HISS+SOC gives a (1 1 0)-oriented MgY₂Au surface (space group No. 123) (film thickness 10.4 Å) (remark: doubtful: it includes the strain energy of another functional's geometry) a surface formation energy of 1.09 J m⁻². SevenNet-l3i5 (machine-learned potential) predicts that tantalum on the titanium site in TiNb₂Ga₂ (space group No. 127) (substituted fraction x = 1/6) has a substitution energy of 0.12 eV. HSE06 predicts that a (0001)-oriented CoNi₂Al₂ surface (space group No. 166) (film thickness 9.7 Å) (remark: doubtful: it includes the strain energy of another functional's geometry) has a surface formation energy of 1.59 J m⁻². PBEsol gives BaLa₂Co (space group No. 164) a K_0 of 22 GPa. HSE06 predicts that YPt₆Ga (space group No. 123) has a mean density of states in a window of roughly ±0.4 eV centred on E_F of 0.488 states/eV per atom. r²SCAN+rVV10 predicts that platinum on the rhodium site (11-fold site) in SrRh₆Sb₃As (space group No. 187) (substituted fraction x = 1/18) has a mean density of states in a window of roughly ±0.4 eV centred on E_F of 0.446 states/eV per atom. AM05 gives CaPbSn₂O₆ (space group No. 38) an average ε_∞ of 4.683 and a static refractive index n(0) averaged over directions of 2.164. PBEsol predicts that Ba₂SrAl₂As₄ (space group No. 12) has a minimum optical phonon frequency ω_min at the Γ point (imaginary modes negative) of 55.57 cm^-1.